Computed values

N on O's site in a stack of monoclinic HfO2(010) between TiN(001) electrodes with 3.7 more O per nm², 2.1 Å from the electrode's outer plane at interface 1, at a site bonded to 2 Hf + 1 Ti, 9.4×10¹³ per cm²; HSE (remark: one site in one model; not checked against measurements); formation energy at the Fermi energy of the electrode, using N2 and O2 molecules as chemical potential references 3.23 eV